Task: estimate the r2SCAN+rVV10 result for SiMe2(NMe2)2 adsorbed on 4H-SiC(0001), with one H on each top Si atom (coverage 1.02 per nm², intact) (remark: not checked against measurements).
Answer: E_ads (negative for stable adsorption) -0.41 eV

Q: What does optB88-vdW//rev-vdW-DF2 give for Ru(acac)3 adsorbed on Ru(0001) precovered with 5.7 NH per nm² (1.59 nm² cell, acac: acetylacetonate) (remark: the same calculation in rev-vdW-DF2 missed its lab check on clean surfaces)?
A: The adsorption energy (negative values indicate binding) is -2.08 eV and the ΔΔE_ads vs. clean surface (positive = weaker binding) is 1.00 eV.